First-principles data

Within HSE, InGa5P6 (R3, rhombohedral) is found to have a computed electronic band gap of 2.01 eV.